According to PBEsol on r²SCAN+rVV10 geometries, a t-ZrO₂ (001) slab in vacuum (P42/nmc, 6 cation layers) (Miller indices referred to a 3.6 × 3.6 × 5.2 Å cell, 2 H₂O adsorbed per 26 Å² surface cell on each side) (remark: not checked against measurements) has an E(parent bulk) − E(monoclinic P21/c bulk) of 78.7 meV per cation.